Calculated properties

Formula, Space group, Method, Formation enthalpy [eV/atom]
monoclinic Na2PdF4, P21/c, r²SCAN+rVV10, -2.35
orthorhombic CuBSeS, Pna21, r²SCAN, -0.31